First-principles data

1. tetragonal ordered FeSn<sub>0.5</sub>Si<sub>0.5</sub> (space group No. 123): MS-B86bl density of states within about 0.2 eV of the Fermi level 0.332 states/eV per atom, mean Fermi velocity 3.619 10⁵ m/s
2. rhombohedral Sc<sub>2</sub>MoS (space group No. 166): WC density of states within about 0.2 eV of the Fermi level 1.258 states/eV per atom, mean Fermi velocity 2.046 10⁵ m/s, spin polarisation near the Fermi level -6.50 %, largest spin moment on one atom 0.386 μB
3. orthorhombic Au<sub>5</sub>Co (space group No. 65): r²SCAN density of states within about 0.2 eV of the Fermi level 0.318 states/eV per atom, spin polarisation near the Fermi level -15.99 %, largest spin moment on one atom 1.988 μB
4. orthorhombic NiSi (nickel monosilicide) (space group No. 59), [010], [100] shear strain component = +1.8%: HSEsol density of states within about 0.2 eV of the Fermi level 0.188 states/eV per atom, mean Fermi velocity 8.274 10⁵ m/s
5. tetragonal FeV<sub>2</sub>Si<sub>2</sub> (space group No. 127): r²SCAN+rVV10 density of states within about 0.2 eV of the Fermi level 0.785 states/eV per atom, spin polarisation near the Fermi level 17.38 %, largest spin moment on one atom 2.246 μB
6. tetragonal MnNi<sub>5</sub>Ga<sub>4</sub> (space group No. 123): PBEsol density of states within about 0.2 eV of the Fermi level 0.526 states/eV per atom, spin polarisation near the Fermi level -8.25 %, largest spin moment on one atom 3.381 μB
7. hexagonal Ni<sub>7</sub>Ge (space group No. 187), biaxially strained by +3.6% in the (0001) plane, cell otherwise fixed: PBEsol density of states within about 0.2 eV of the Fermi level 1.638 states/eV per atom, spin polarisation near the Fermi level -65.78 %, largest spin moment on one atom 0.636 μB, energy relative to the unstrained cell 39.19 meV/atom, mean in-plane stress, positive in tension 14.69 GPa
8. InGaAs2 (space group R-3m), +1.5% biaxial strain in the (11-20) plane, other dimensions held: PBEsol density of states within about 0.2 eV of the Fermi level 0.554 states/eV per atom, mean Fermi velocity 7.759 10⁵ m/s
9. rhombohedral MoW<sub>6</sub>Al (space group No. 166): MS1 density of states within about 0.2 eV of the Fermi level 0.534 states/eV per atom
10. hexagonal VTe<sub>2</sub> (vanadium ditelluride) (space group No. 186): MS-PBEl density of states within about 0.2 eV of the Fermi level 0.589 states/eV per atom, spin polarisation near the Fermi level 70.16 %, largest spin moment on one atom 1.562 μB
11. Cr6GaP (space group Pm-3): r²SCAN density of states within about 0.2 eV of the Fermi level 0.626 states/eV per atom, shear modulus (Hill average) 151.8 GPa, Young's modulus (Hill average) 380.4 GPa, elastic constant C11 486.1 GPa, elastic constant C12 141.7 GPa, elastic constant C44 139.5 GPa
12. tetragonal MgCo<sub>2</sub>Pb (space group No. 123): PBEsol density of states within about 0.2 eV of the Fermi level 0.623 states/eV per atom, mean Fermi velocity 2.273 10⁵ m/s, shear modulus (Hill average) 63.21 GPa, Young's modulus (Hill average) 162.9 GPa, elastic constant C11 209.7 GPa, elastic constant C12 64.97 GPa
13. YUO4 (space group P4/mmm): MGGAC (remark: doubtful) density of states within about 0.2 eV of the Fermi level 0.142 states/eV per atom, spin polarisation near the Fermi level 100 %
14. monoclinic Hf<sub>2</sub>IrAl<sub>5</sub> (space group No. 12): HSE06 density of states within about 0.2 eV of the Fermi level 0.319 states/eV per atom, shear modulus (Hill average) 64.06 GPa, Young's modulus (Hill average) 164.7 GPa, Poisson's ratio (Hill average) 0.286, longitudinal speed of sound in a polycrystal 5.051 km/s, transverse speed of sound in a polycrystal 2.766 km/s
15. tetragonal Ti<sub>5</sub>Au (space group No. 123): HSEsol density of states within about 0.2 eV of the Fermi level 0.738 states/eV per atom
16. trigonal ZrSnSe<sub>2</sub>Te<sub>2</sub> (space group No. 164): HSE06+D3(BJ) density of states within about 0.2 eV of the Fermi level 0.152 states/eV per atom
17. TaMnRh6 (space group P4/mmm): r²SCAN density of states within about 0.2 eV of the Fermi level 0.846 states/eV per atom, spin polarisation near the Fermi level 16.70 %, largest spin moment on one atom 3.867 μB
18. monoclinic Co<sub>4</sub>Pd<sub>3</sub> (space group No. 12), non-spin-polarized: BEEF-vdW density of states within about 0.2 eV of the Fermi level 2.679 states/eV per atom
19. rhombohedral MgLa<sub>2</sub>CrO<sub>6</sub> (space group No. 148): r²SCAN density of states within about 0.2 eV of the Fermi level 0.509 states/eV per atom, spin polarisation near the Fermi level 100 %, largest spin moment on one atom 2.040 μB
20. monoclinic ordered W<sub>0.6</sub>Mo<sub>0.4</sub>N (space group No. 8), biaxially strained by +1% in the (001) plane, cell otherwise fixed: rSCAN density of states within about 0.2 eV of the Fermi level 0.528 states/eV per atom
21. Cu3AsS4 (space group I-42m), +2.4% biaxial strain in the (100) plane: LDA density of states within about 0.2 eV of the Fermi level 0.145 states/eV per atom
22. HfNi2Ru4Zn (space group Amm2), -2.25% biaxial strain in the (001) plane: PBEsol density of states within about 0.2 eV of the Fermi level 0.893 states/eV per atom, energy relative to the unstrained cell 15.16 meV/atom, mean in-plane stress, positive in tension -8.204 GPa
23. orthorhombic TaCoPtAl<sub>5</sub> (space group No. 25): r²SCAN+rVV10 density of states within about 0.2 eV of the Fermi level 0.384 states/eV per atom
24. tetragonal La<sub>2</sub>Ni<sub>4</sub>CoSi<sub>3</sub> (space group No. 115), [100], [001] shear strain component = +5.4%: PBEsol density of states within about 0.2 eV of the Fermi level 0.904 states/eV per atom, spin polarisation near the Fermi level -23.52 %, largest spin moment on one atom 1.558 μB, energy relative to the unstrained cell 9.683 meV/atom, shear stress 3.655 GPa
25. tetragonal CrCo<sub>2</sub>Ge (space group No. 123), ε<sub>biax</sub> = -0.8% in the (110) plane: OFR2 density of states within about 0.2 eV of the Fermi level 0.437 states/eV per atom, mean Fermi velocity 2.743 10⁵ m/s, spin polarisation near the Fermi level 96.83 %, largest spin moment on one atom 2.196 μB
26. Mo3Se2S2 (space group C2/m): BEEF-vdW density of states within about 0.2 eV of the Fermi level 0.740 states/eV per atom
27. monoclinic PdPtCu<sub>2</sub>O<sub>4</sub> (space group No. 10), -3% uniaxial strain parallel to [001]: r²SCAN density of states within about 0.2 eV of the Fermi level 0.623 states/eV per atom, uniaxial stress, positive in tension -6.501 GPa
28. rhombohedral Ca<sub>2</sub>PbBiO<sub>6</sub> (space group No. 146): HSE06 density of states within about 0.2 eV of the Fermi level 0.144 states/eV per atom
29. hexagonal V<sub>2</sub>CSb (space group No. 194), ε<sub>biax</sub> = +1.5% in the (0001) plane: PBEsol density of states within about 0.2 eV of the Fermi level 0.986 states/eV per atom, energy relative to the unstrained cell 5.187 meV/atom, mean in-plane stress, positive in tension 4.441 GPa
30. LaAu (space group P63/mmc), on the lattice of LaPt: HSE12s+SOC density of states within about 0.2 eV of the Fermi level 0.999 states/eV per atom, mean Fermi velocity 2.529 10⁵ m/s
31. Zr2Ti4FeAs2 (space group Amm2), on the lattice of Hf4Zr2FeAs2: PBEsol density of states within about 0.2 eV of the Fermi level 1.069 states/eV per atom
32. tetragonal NdIrSb (space group No. 109): r²SCAN density of states within about 0.2 eV of the Fermi level 0.698 states/eV per atom, spin polarisation near the Fermi level 42.39 %, largest spin moment on one atom 2.812 μB